Relaxed structures from a DFT study of Si on P's site at the P core of the Lomer edge dislocation in GaP (F-43m)

They can include metastable forms and reference structures, such as a clean host or a free molecule. Learned potentials proposed many of the starting structures, and made any amorphous part.

The defect in the dipole's cell (Ga280P279Si, charge -1), relaxed in r2SCAN:
560
Lattice="19.1433 -19.3605 -1.9294 19.1434 19.3605 1.9258 0 0 15.4207" pbc="T T T"
Ga 19.171 -17.299 -0.002
P 17.368 -15.865 -0.002
P 21.187 -15.919 -0.002
Ga 19.655 -11.773 -0.002
Ga 23.492 -11.807 -0.003
Ga 15.907 -11.671 -0.001
Ga 12.144 -11.512 0.002
P 25.491 -10.46 -0.003
P 21.592 -10.391 -0.003
P 10.206 -10.257 -0.001
P 14.075 -10.262 0
P 17.82 -10.337 -0.002
Ga 8.295 -6.415 0
Ga 12.12 -6.414 -0.001
Ga 15.872 -6.31 -0.001
Ga 19.593 -6.222 -0.002
Ga 23.446 -6.219 -0.008
Ga 27.378 -6.13 -0.005
Ga 31.319 -6.127 -0.004
P 10.207 -5.16 -0.001
P 6.459 -5.024 -0.001
P 13.955 -5.024 -0.001
P 17.658 -4.841 -0.002
P 21.469 -4.831 -0.003
P 25.347 -4.789 -0.012
P 33.344 -4.771 -0.002
P 29.351 -4.663 -0.004
Ga 8.997 -1.189 -0.001
Ga 11.419 -1.189 -0.001
Ga 5.324 -0.791 0
Ga 15.093 -0.79 -0.001
Ga 1.466 -0.713 0.001
Ga 18.952 -0.713 -0.001
Ga 22.842 -0.669 0.002
Ga 35.864 -0.667 -0.001
Ga 26.8 -0.575 0.008
Ga 31.903 -0.57 0.001
P 18.803 -18.645 1.926
Ga 21.396 -14.552 1.926
Ga 17.582 -14.506 1.926
P 23.407 -13.203 1.925
P 19.543 -13.139 1.926
P 15.835 -12.994 1.926
Ga 10.207 -8.967 1.927
Ga 14.068 -8.969 1.926
Ga 17.823 -8.997 1.926
Ga 21.597 -9.001 1.925
Ga 25.484 -9.027 1.925
Ga 29.35 -9.034 1.925
P 8.273 -7.705 1.927
P 12.141 -7.705 1.926
P 15.947 -7.625 1.926
P 19.69 -7.592 1.925
P 23.528 -7.618 1.924
P 27.416 -7.568 1.925
Ga 10.208 -3.88 1.927
Ga 6.578 -3.716 1.927
Ga 13.839 -3.715 1.926
Ga 17.467 -3.482 1.926
Ga 21.29 -3.452 1.925
Ga 25.22 -3.392 1.914
Ga 33.469 -3.366 1.924
Ga 29.335 -3.225 1.922
P 8.451 -2.427 1.926
P 11.964 -2.428 1.927
P 4.919 -2.128 1.928
P 15.497 -2.128 1.926
P 19.286 -2.065 1.926
P 23.146 -2.036 1.927
P 27.137 -1.97 1.913
P 35.558 -2.032 1.926
P 31.548 -1.922 1.932
Ga 7.86 1.832 1.927
Ga 12.557 1.832 1.926
Ga 3.887 2.013 1.927
Ga 16.531 2.014 1.926
Ga 20.393 2.062 1.927
Ga 24.189 2.121 1.941
Ga 34.526 2.124 1.926
Ga 30.998 2.576 1.945
P 10.208 2.984 1.927
P 5.991 3.33 1.927
P 14.425 3.331 1.926
P 18.374 3.442 1.926
P 22.196 3.493 1.926
P 25.759 3.784 1.907
P 32.943 3.776 1.921
P 29.337 4.114 1.914
Ga 8.268 7.414 1.927
Ga 12.146 7.415 1.926
Ga 16.065 7.555 1.926
Ga 19.902 7.589 1.926
Ga 23.65 7.688 1.927
Ga 27.412 7.847 1.928
P 10.207 8.88 1.927
P 14.065 8.903 1.926
P 17.964 8.973 1.926
P 21.737 9.025 1.926
P 25.481 9.098 1.925
Ga 19.963 13.14 1.926
Ga 23.686 13.05 1.925
Ga 16.104 13.154 1.926
P 18.088 14.533 1.925
P 21.9 14.52 1.926
Ga 27.684 2.548 1.953
Ga 19.171 -17.299 3.854
P 17.368 -15.865 3.854
P 21.187 -15.919 3.853
Ga 19.655 -11.773 3.853
Ga 23.493 -11.806 3.853
Ga 15.907 -11.671 3.853
Ga 12.144 -11.513 3.851
P 25.491 -10.459 3.853
P 21.592 -10.391 3.853
P 10.206 -10.257 3.854
P 14.075 -10.262 3.853
P 17.82 -10.337 3.854
Ga 8.295 -6.415 3.854
Ga 12.12 -6.414 3.853
Ga 15.872 -6.31 3.853
Ga 19.594 -6.222 3.853
Ga 23.45 -6.213 3.853
Ga 27.377 -6.128 3.852
Ga 31.318 -6.124 3.852
P 10.207 -5.16 3.854
P 6.459 -5.024 3.854
P 13.955 -5.023 3.854
P 17.658 -4.84 3.853
P 21.469 -4.83 3.853
P 25.351 -4.78 3.853
P 33.343 -4.769 3.852
P 29.348 -4.66 3.852
Ga 8.998 -1.189 3.854
Ga 11.419 -1.189 3.854
Ga 5.329 -0.79 3.855
Ga 15.09 -0.789 3.853
Ga 1.478 -0.713 3.855
Ga 18.945 -0.712 3.853
Ga 22.837 -0.658 3.853
Ga 35.892 -0.667 3.852
Ga 26.839 -0.609 3.851
Ga 31.95 -0.547 3.852
P 7.429 0.516 3.854
P 12.988 0.516 3.854
P 3.526 0.667 3.855
P 16.892 0.667 3.853
P 20.764 0.713 3.853
P 24.661 0.773 3.853
P 34.083 0.783 3.852
Si 28.227 1.261 3.853
P 30.514 1.284 3.852
Ga 10.208 4.451 3.854
Ga 6.152 4.714 3.854
Ga 14.264 4.715 3.854
Ga 18.163 4.809 3.854
Ga 21.978 4.853 3.853
Ga 25.661 5.079 3.853
Ga 33.04 5.09 3.853
Ga 29.346 5.342 3.853
P 8.248 5.969 3.854
P 12.167 5.969 3.854
P 16.151 6.159 3.854
P 20.015 6.223 3.853
P 23.725 6.365 3.853
P 27.419 6.565 3.852
P 31.276 6.564 3.852
Ga 14.072 10.336 3.854
Ga 17.958 10.363 3.854
Ga 21.733 10.364 3.853
Ga 25.49 10.39 3.853
P 16.026 11.748 3.854
P 23.611 11.735 3.853
P 12.139 11.796 3.854
P 19.867 11.771 3.853
Ga 18.27 15.909 3.853
Ga 22.092 15.878 3.853
P 20.274 17.296 3.854
P 18.786 -18.647 5.78
Ga 21.396 -14.553 5.781
Ga 17.582 -14.507 5.781
P 23.406 -13.203 5.781
P 19.543 -13.14 5.781
P 15.837 -12.992 5.783
Ga 10.207 -8.966 5.78
Ga 14.068 -8.968 5.78
Ga 17.823 -8.997 5.781
Ga 21.597 -9.001 5.781
Ga 25.484 -9.027 5.781
Ga 29.35 -9.034 5.78
P 8.273 -7.704 5.782
P 12.141 -7.704 5.781
P 15.947 -7.625 5.781
P 19.69 -7.592 5.781
P 23.528 -7.618 5.781
P 27.416 -7.568 5.78
Ga 10.208 -3.88 5.782
Ga 6.577 -3.716 5.782
Ga 13.839 -3.715 5.781
Ga 17.467 -3.482 5.781
Ga 21.29 -3.452 5.781
Ga 25.221 -3.39 5.791
Ga 33.469 -3.366 5.78
Ga 29.335 -3.225 5.783
P 8.451 -2.427 5.782
P 11.964 -2.428 5.782
P 4.919 -2.128 5.782
P 15.497 -2.128 5.781
P 19.286 -2.065 5.78
P 23.147 -2.036 5.778
P 27.138 -1.968 5.791
P 35.558 -2.032 5.778
P 31.549 -1.922 5.773
Ga 7.861 1.832 5.782
Ga 12.557 1.832 5.782
Ga 3.887 2.013 5.783
Ga 16.531 2.014 5.781
Ga 20.393 2.062 5.779
Ga 24.19 2.122 5.765
Ga 34.526 2.124 5.777
Ga 27.685 2.544 5.752
Ga 30.997 2.575 5.76
P 10.208 2.984 5.782
P 5.991 3.33 5.782
P 14.425 3.331 5.782
P 18.374 3.442 5.781
P 22.196 3.493 5.78
P 25.761 3.783 5.797
P 32.943 3.775 5.784
P 29.335 4.113 5.79
Ga 8.269 7.415 5.782
Ga 12.146 7.416 5.782
Ga 16.065 7.556 5.782
Ga 19.902 7.589 5.781
Ga 23.649 7.688 5.779
Ga 27.412 7.846 5.778
P 10.207 8.881 5.782
P 14.065 8.904 5.782
P 17.964 8.973 5.782
P 21.737 9.025 5.78
P 25.481 9.098 5.78
Ga 19.963 13.14 5.781
Ga 23.686 13.05 5.78
Ga 16.104 13.155 5.782
P 18.087 14.534 5.781
P 21.9 14.52 5.781
Ga 19.165 -17.301 7.708
P 17.361 -15.868 7.708
P 21.182 -15.921 7.708
Ga 19.655 -11.773 7.709
Ga 23.492 -11.807 7.708
Ga 15.908 -11.669 7.71
Ga 12.147 -11.504 7.71
P 25.491 -10.46 7.708
P 21.592 -10.391 7.709
P 10.207 -10.252 7.71
P 14.079 -10.257 7.71
P 17.82 -10.336 7.71
Ga 8.295 -6.414 7.709
Ga 12.12 -6.413 7.708
Ga 15.873 -6.309 7.708
Ga 19.594 -6.222 7.708
Ga 23.447 -6.218 7.713
Ga 27.378 -6.13 7.709
Ga 31.319 -6.127 7.709
P 10.207 -5.159 7.709
P 6.459 -5.023 7.71
P 13.956 -5.023 7.709
P 17.658 -4.84 7.708
P 21.469 -4.83 7.708
P 25.348 -4.788 7.716
P 33.344 -4.771 7.707
P 29.351 -4.663 7.709
Ga 8.998 -1.189 7.709
Ga 11.419 -1.189 7.71
Ga 5.324 -0.791 7.71
Ga 15.093 -0.79 7.709
Ga 1.466 -0.713 7.71
Ga 18.952 -0.713 7.707
Ga 22.843 -0.669 7.704
Ga 35.864 -0.667 7.705
Ga 26.8 -0.575 7.697
Ga 31.904 -0.57 7.704
P 7.426 0.515 7.71
P 12.99 0.515 7.709
P 3.519 0.666 7.71
P 16.898 0.666 7.708
P 20.775 0.713 7.706
P 24.664 0.786 7.701
P 34.041 0.787 7.705
P 28.223 1.308 7.725
P 30.463 1.301 7.703
Ga 10.208 4.451 7.71
Ga 6.152 4.714 7.71
Ga 14.264 4.714 7.709
Ga 18.164 4.809 7.708
Ga 21.978 4.852 7.706
Ga 25.653 5.098 7.708
Ga 33.042 5.095 7.706
Ga 29.354 5.366 7.699
P 8.248 5.969 7.71
P 12.167 5.969 7.709
P 16.152 6.159 7.709
P 20.016 6.222 7.709
P 23.717 6.374 7.713
P 27.418 6.574 7.71
P 31.285 6.577 7.711
Ga 14.072 10.336 7.709
Ga 17.958 10.363 7.709
Ga 21.733 10.365 7.708
Ga 25.489 10.391 7.707
P 16.026 11.748 7.709
P 23.611 11.736 7.708
P 12.14 11.796 7.709
P 19.866 11.771 7.709
Ga 18.27 15.909 7.71
Ga 22.092 15.878 7.709
P 20.274 17.296 7.708
P 18.784 -18.647 9.636
Ga 21.394 -14.554 9.636
Ga 17.579 -14.509 9.636
P 23.405 -13.204 9.635
P 19.54 -13.142 9.636
P 15.834 -12.994 9.637
Ga 10.207 -8.962 9.637
Ga 14.07 -8.964 9.637
Ga 17.824 -8.996 9.637
Ga 21.596 -9.003 9.637
Ga 25.484 -9.029 9.636
P 8.273 -7.702 9.637
P 12.142 -7.702 9.637
P 15.949 -7.622 9.637
P 19.69 -7.591 9.636
P 23.527 -7.622 9.639
P 27.417 -7.57 9.636
Ga 10.208 -3.88 9.637
Ga 6.577 -3.715 9.637
Ga 13.839 -3.715 9.637
Ga 17.469 -3.482 9.636
Ga 21.291 -3.453 9.635
Ga 25.228 -3.376 9.635
Ga 33.47 -3.371 9.634
Ga 29.344 -3.226 9.635
P 8.451 -2.427 9.637
P 11.964 -2.428 9.637
P 4.917 -2.128 9.638
P 15.498 -2.128 9.636
P 19.288 -2.065 9.636
P 23.148 -2.034 9.634
P 35.552 -2.032 9.634
P 27.153 -1.93 9.634
P 31.543 -1.928 9.634
Ga 7.858 1.832 9.637
Ga 12.559 1.832 9.637
Ga 3.883 2.012 9.638
Ga 16.534 2.013 9.636
Ga 20.397 2.059 9.634
Ga 24.185 2.116 9.63
Ga 34.52 2.119 9.632
Ga 27.703 2.572 9.641
Ga 30.996 2.576 9.628
P 10.208 2.984 9.637
P 5.989 3.33 9.637
P 14.427 3.33 9.637
P 18.378 3.441 9.636
P 22.199 3.492 9.635
P 25.761 3.775 9.637
P 32.94 3.773 9.635
P 29.349 4.127 9.635
Ga 8.268 7.414 9.637
Ga 12.146 7.415 9.637
Ga 16.065 7.555 9.637
Ga 19.902 7.589 9.636
Ga 23.647 7.695 9.638
Ga 27.412 7.854 9.634
P 10.207 8.88 9.637
P 14.066 8.903 9.637
P 17.964 8.973 9.637
P 21.735 9.029 9.637
P 25.48 9.102 9.636
Ga 19.963 13.141 9.636
Ga 23.686 13.051 9.635
Ga 16.104 13.154 9.637
P 18.087 14.534 9.637
P 21.899 14.521 9.636
Ga 19.165 -17.301 11.564
P 17.362 -15.868 11.564
P 21.182 -15.921 11.563
Ga 19.654 -11.775 11.563
Ga 23.492 -11.808 11.563
Ga 15.907 -11.669 11.564
Ga 12.147 -11.503 11.564
P 25.491 -10.462 11.563
P 21.59 -10.394 11.563
P 10.207 -10.252 11.564
P 14.079 -10.256 11.563
P 17.82 -10.336 11.563
Ga 8.295 -6.414 11.566
Ga 12.12 -6.413 11.565
Ga 15.873 -6.309 11.565
Ga 19.595 -6.222 11.564
Ga 23.451 -6.212 11.563
Ga 27.378 -6.13 11.563
Ga 31.319 -6.128 11.563
P 10.207 -5.159 11.565
P 6.459 -5.023 11.565
P 13.956 -5.023 11.565
P 17.659 -4.84 11.564
P 21.471 -4.829 11.563
P 25.355 -4.776 11.563
P 33.343 -4.771 11.563
P 29.349 -4.661 11.563
Ga 8.997 -1.188 11.565
Ga 11.419 -1.189 11.565
Ga 5.323 -0.79 11.565
Ga 15.094 -0.79 11.564
Ga 1.464 -0.713 11.566
Ga 18.953 -0.714 11.564
Ga 22.84 -0.671 11.563
Ga 35.863 -0.668 11.562
Ga 26.79 -0.578 11.563
Ga 31.908 -0.574 11.563
P 7.425 0.515 11.565
P 12.991 0.515 11.564
P 3.518 0.666 11.566
P 16.899 0.666 11.564
P 20.776 0.713 11.563
P 24.663 0.785 11.563
P 34.039 0.787 11.562
P 28.232 1.295 11.564
P 30.471 1.301 11.563
Ga 10.208 4.45 11.564
Ga 6.151 4.713 11.565
Ga 14.266 4.714 11.564
Ga 18.166 4.807 11.564
Ga 21.98 4.851 11.564
Ga 25.659 5.092 11.563
Ga 33.038 5.093 11.562
Ga 29.351 5.368 11.563
P 8.247 5.967 11.565
P 12.168 5.968 11.564
P 16.153 6.158 11.564
P 20.018 6.221 11.564
P 23.722 6.369 11.563
P 27.417 6.575 11.563
P 31.283 6.576 11.563
Ga 10.207 10.325 11.565
Ga 14.072 10.335 11.565
Ga 17.958 10.363 11.564
Ga 21.731 10.368 11.563
Ga 25.489 10.394 11.563
P 16.026 11.748 11.564
P 23.609 11.738 11.563
P 12.14 11.794 11.565
P 19.864 11.773 11.564
Ga 18.267 15.91 11.564
Ga 22.091 15.878 11.564
P 20.271 17.296 11.563
P 18.786 -18.647 13.492
Ga 21.396 -14.553 13.491
Ga 17.581 -14.507 13.491
P 23.406 -13.204 13.491
P 19.542 -13.14 13.491
P 15.837 -12.992 13.49
Ga 10.207 -8.966 13.494
Ga 14.068 -8.968 13.493
Ga 17.823 -8.998 13.491
Ga 21.596 -9.003 13.489
Ga 25.484 -9.029 13.49
P 8.273 -7.704 13.493
P 12.141 -7.704 13.492
P 15.947 -7.625 13.492
P 19.69 -7.592 13.491
P 23.527 -7.622 13.487
P 27.417 -7.57 13.489
Ga 10.207 -3.88 13.493
Ga 6.577 -3.715 13.493
Ga 13.839 -3.715 13.492
Ga 17.469 -3.482 13.492
Ga 21.291 -3.453 13.491
Ga 25.227 -3.376 13.491
Ga 33.47 -3.37 13.491
Ga 29.343 -3.226 13.49
P 8.451 -2.427 13.492
P 11.964 -2.428 13.493
P 4.917 -2.128 13.493
P 15.498 -2.128 13.492
P 19.288 -2.065 13.492
P 23.148 -2.034 13.492
P 35.552 -2.031 13.491
P 27.152 -1.931 13.492
P 31.542 -1.928 13.491
Ga 7.859 1.832 13.492
Ga 12.559 1.832 13.492
Ga 3.883 2.012 13.493
Ga 16.534 2.013 13.492
Ga 20.397 2.059 13.493
Ga 24.185 2.116 13.497
Ga 34.52 2.119 13.492
Ga 27.704 2.572 13.488
Ga 30.996 2.577 13.497
P 10.208 2.984 13.492
P 5.989 3.329 13.492
P 14.427 3.33 13.492
P 18.378 3.441 13.492
P 22.199 3.492 13.492
P 25.761 3.774 13.489
P 32.941 3.774 13.491
P 29.349 4.127 13.491
Ga 8.269 7.413 13.492
Ga 12.147 7.414 13.492
Ga 16.066 7.555 13.492
Ga 19.903 7.589 13.491
Ga 23.646 7.695 13.488
Ga 27.412 7.854 13.492
P 10.207 8.878 13.492
P 14.066 8.902 13.492
P 17.964 8.972 13.492
P 21.734 9.029 13.489
P 25.48 9.102 13.49
Ga 19.962 13.141 13.492
Ga 23.685 13.052 13.491
Ga 16.104 13.153 13.492
P 18.086 14.535 13.492
P 21.899 14.521 13.492
P 7.426 0.515 15.42
P 12.99 0.515 15.42
P 3.519 0.666 15.421
P 16.898 0.666 15.419
P 20.775 0.713 15.42
P 24.664 0.785 15.425
P 34.041 0.787 15.42
P 28.224 1.307 15.405
P 30.465 1.303 15.423
Ga 10.208 4.451 15.42
Ga 6.151 4.714 15.42
Ga 14.265 4.714 15.419
Ga 18.164 4.808 15.419
Ga 21.978 4.852 15.421
Ga 25.652 5.1 15.416
Ga 33.042 5.095 15.419
Ga 29.355 5.367 15.426
P 8.248 5.968 15.42
P 12.168 5.968 15.42
P 16.152 6.159 15.419
P 20.015 6.222 15.419
P 23.716 6.375 15.413
P 27.418 6.574 15.416
P 31.286 6.578 15.414
Ga 10.207 10.324 15.419
Ga 14.073 10.335 15.419
Ga 17.958 10.362 15.419
Ga 21.733 10.364 15.419
Ga 25.489 10.391 15.419
P 16.026 11.748 15.419
P 23.61 11.736 15.418
P 12.14 11.794 15.419
P 19.866 11.771 15.419
Ga 18.267 15.91 15.42
Ga 22.09 15.878 15.419
P 20.271 17.296 15.419
